Simulation summary

When the (100) ZrCuSiP surface (space group P4/nmm) (7.1 Å thick film) is calculated with PBEsol, the work function is 4.7 eV. When the (010) WSb2S surface (space group C2/m) (7.9 Å thick film) is calculated with HSE06, the work function is 4.3 eV. When a (10-10)-oriented slab of AuGa (approximately 10 Å thick, with Si on the outermost Ga sites) is calculated with r2SCAN, the work function is 4.7 eV. When the (001) Ti2V2C3 surface (space group C2/m) (9.9 Å thick film) is calculated with r2SCAN, the work function is 3.8 eV. We ran LDA on the (110) ZrNi2Sn surface (space group Fm-3m) (6.6 Å thick film) and found that its work function is 4.0 eV. We ran HSE06 on the (100) surface of BaAg3Sn (space group I4mm) (5.0 Å film) and found that its work function is 3.2 eV. When the (100) MoPd3 surface (space group I4/mmm) (3.8 Å thick film) is calculated with r2SCAN, the work function is 5.0 eV. We ran HISS on the (100) V5GaAl2 surface (space group I4/mmm) (5.5 Å thick film) and found that its work function is 4.4 eV. We ran PBEsol on the (001) ZrPtSi2 surface (space group Cmcm) (7.8 Å thick film) and found that its work function is 4.5 eV. We ran HSE12 on the (100) surface of FeCu8 (space group I4/mmm) (7.6 Å film) (remark: not the ground state) and found that its work function is 4.4 eV. We ran PBEsol on a (11-20) film of Ta2VC2 (about 9 Å thick (on the ordered crystal's own axes)) and found that its work function is 3.7 eV. When the (100) TaPd surface (space group P4/nmm) (8.2 Å thick film) is calculated with r2SCAN+SOC, the work function is 4.1 eV. We ran HSE06 on the (100) RhCo2 surface (space group P4/nmm) (10.3 Å thick film) (remark: doubtful) and found that its work function is 4.3 eV. We ran TM on a sheet of MoReS4 (space group Pc) (1 layer) and found that its work function is 4.4 eV. We ran BEEF-vdW on the (110) surface of Y2IrIn (space group P4/mmm) (4.9 Å film) and found that its work function is 3.5 eV. We ran r2SCAN+SOC on the (100) Sc3Pt2Al surface (space group Immm) (7.1 Å thick film) and found that its work function is 3.5 eV. When a (10-10)-oriented slab of MgPd3Cu2 (≈7-Å-thick layer, film plane {211} in the underlying cubic frame) is calculated with HSE06 (remark: doubtful), the work function is 4.5 eV. We ran r2SCAN+SOC on the (110) Mg5Zr4 surface (space group I4/mmm) (13.9 Å thick film) and found that its work function is 3.7 eV. We ran HSE06 on the (100) V2WSi2 surface (space group P4/mbm) (12.9 Å thick film) and found that its work function is 4.7 eV. When the (110) VCrMnSi surface (space group F-43m) (8.0 Å thick film) is calculated with r2SCAN (remark: doubtful), the work function is 4.6 eV. When a (100)-oriented slab of Ti7Nb3 (≈13-Å-thick layer with the outermost Ti substituted by Ta, indices in the ordered crystal's lattice basis) is calculated with PBEsol, the work function is 4.0 eV. We ran HSE06 on the (100) surface of LaScRhSi2 (space group I-4m2) (6.2 Å film) and found that its work function is 3.6 eV. We ran HSE06 on a (110)-oriented slab of Ba4Mg5Y (≈12-Å-thick layer with the outermost Ba substituted by La, indices in the ordered crystal's lattice basis) and found that its work function is 3.3 eV. We ran HSE06 on a (001)-oriented slab of VPd (approximately 12 Å thick, with Ag on the outermost Pd sites) and found that its work function is 4.1 eV. When Bi substituting for Te (site 1 of 3) in a sheet of V2Te3 (8.33% Bi) is calculated with r2SCAN+SOC (remark: doubtful), the work function is 4.6 eV. When the (110) SrMg2Y surface (space group P4/mmm) (11.1 Å thick film) is calculated with HSE06, the work function is 3.3 eV. We ran PBEsol on the (110) MgYPdAu surface (space group F-43m) (7.2 Å thick film) and found that its work function is 3.5 eV. When the (110) RhCo4 surface (space group I4/mmm) (7.2 Å thick film) is calculated with HSE06 (remark: doubtful: the cells may be in different spin or electronic states, so their differences needn't come from the stated change), the work function is 4.2 eV. When the (001) Zr2N surface (space group I41/amd) (4.8 Å thick film) is calculated with r2SCAN, the work function is 2.9 eV. When the (001) NbNiGe surface (space group I4/mmm) (6.4 Å thick film) is calculated with HSE06 (remark: doubtful), the work function is 3.9 eV. When the (010) Y3Co2Sn3 surface (space group C2/m) (8.6 Å thick film) is calculated with r2SCAN, the work function is 4.3 eV. When the (100) HfSnSe2Te2 surface (space group C2/m) (18.6 Å thick film) is calculated with WC, the work function is 5.3 eV.